Calculated properties

PET-OMat-S (machine-learned potential) run on SrNi2Si2N [I4/mmm] finished: bulk modulus K = 123 GPa
r²SCAN run on V8Cr3W [C2/m] finished: bulk modulus K = 218 GPa
MACE-MPA-0 (machine-learned potential) run on ordered BaCaSnAs0.5P1.5 [Cm] finished: bulk modulus K = 39 GPa
PET-OMat-S (machine-learned potential) run on VTaNbC3 [P3m1] finished: bulk modulus K = 292 GPa
MACE-MPA-0 (machine-learned potential) run on Ag10AlCd [C2/m] finished: bulk modulus K = 79 GPa
GGA-PBEsol run on K2PtIBr3 [Amm2] finished: bulk modulus K = 12 GPa
PET-OMAD-S (machine-learned potential) run on Ba8Sr6Ir [R-3] finished: bulk modulus K = 10 GPa
rVV10 run on Hf2ZrNbS8 [Pm] finished: bulk modulus K = 41 GPa
MACE-MPA-0 (machine-learned potential) run on ordered Rb2AgP0.5As0.5 [Amm2] finished: bulk modulus K = 20 GPa
GGA-PBEsol run on LuCu6O8 [Fm-3m] finished: bulk modulus K = 146 GPa
GGA-PBEsol run on Ti2Pt [I4/mmm] finished: bulk modulus K = 177 GPa
MACE-MPA-0 (machine-learned potential) run on ordered CaZn0.5Cd0.5As0.75P0.25 [Pm] finished: bulk modulus K = 46 GPa
GGA-PBEsol run on Nb3WMo2 [Imma] finished: bulk modulus K = 239 GPa
SevenNet-0 (machine-learned potential) run on ordered MnNi6In0.5Ga0.5 [I4/mmm] finished: bulk modulus K = 138 GPa
PET-OMat-S (machine-learned potential) run on MgZrPdCu [F-43m] finished: bulk modulus K = 109 GPa
SevenNet-0+D3(BJ) (machine-learned potential) run on ZnGa2SiAs4 [I-42m] finished: bulk modulus K = 64 GPa
MACE-MPA-0 (machine-learned potential) run on In2AlAs3 [P-3m1] finished: bulk modulus K = 68 GPa
PET-OMAD-S (machine-learned potential) run on La2PSe [C2/c] finished: bulk modulus K = 67 GPa
PET-OMat-S (machine-learned potential) run on BaNi2Ga2 [I4/mmm] finished: bulk modulus K = 46 GPa
PET-MAD-S 1.6 (machine-learned potential) run on La6PdPt3Ge4 [C2] finished: bulk modulus K = 59 GPa
PET-OMat-S (machine-learned potential) run on Cs2K3CuBi2 [R3m] finished: bulk modulus K = 12 GPa
r²SCAN run on Ca4FeNi2C5 [C2/m] (remark: not the ground state; doubtful) finished: bulk modulus K = 79 GPa
r²SCAN run on Hf4MoWSi4 [P4/m] finished: bulk modulus K = 187 GPa
SevenNet-l3i5 (machine-learned potential) run on SnGe4Si [Cm] finished: bulk modulus K = 65 GPa
optB88-vdW run on zinc-blende AlP [F-43m] finished: bulk modulus K = 80 GPa [measured: bulk modulus 95 GPa]
r²SCAN run on B82-Zr2Al [P63/mmc] finished: bulk modulus K = 107 GPa
GGA-PBEsol run on Co2MgAl [I4/mmm] finished: bulk modulus K = 149 GPa
GGA-PBEsol run on ordered Hf0.5Zr0.5Pt [P4mm] finished: bulk modulus K = 125 GPa
GGA-PBEsol run on Pt8Ga [I4/mmm] finished: bulk modulus K = 271 GPa
GGA-PBEsol run on IrCo5Al6 [Cmmm] finished: bulk modulus K = 202 GPa
HSE run on ordered Na0.5Li1.5MnBr2Cl2 [Pm] finished: bulk modulus K = 21 GPa
PET-MAD-S 1.6 (machine-learned potential) run on Hf3Rh2PdGaAl2 [Amm2] finished: bulk modulus K = 153 GPa